Simulation summary

alpha-Ga2O3, Sb on the Ga site (SbGa), neutral defect, directionally averaged
functional: HSE06 (partly with r²SCAN force constants) + T-matrix and Boltzmann transport
remark: the same calculation in r2SCAN missed its lab check
κL at room temperature with 1 × 10¹⁷ defects/cm³: 14.7 W/mK
lattice thermal conductivity (LTC) with 1 × 10^18 defects/cm^3 at room temperature: 14.7 W/mK
lattice thermal conductivity at room temperature for a defect concentration of 1 × 10¹⁹ cm⁻³: 14.4 W/mK
lattice contribution to the thermal conductivity at room temperature with 1 × 10²⁰ defects per cm³: 12.6 W/mK
lattice thermal conductivity κL (300 K, 1e21 defects/cm³): 7.80 W/mK

alpha-Al2O3 [R-3c], Ge on the Al site (GeAl), net charge -1 per defect, number density 1 x 10^20/cm^3, scattering by free charge carriers excluded
functional: PBEsol (partly with r²SCAN force constants) + T-matrix and Boltzmann transport
remark: the same calculation in r2SCAN missed its lab check on dopants that give free carriers; the defect's scattering is probably a little low
in-plane (⊥ c) lattice thermal conductivity at room temperature: 26.8 W/mK
lattice thermal conductivity along the c axis at room temperature: 26.4 W/mK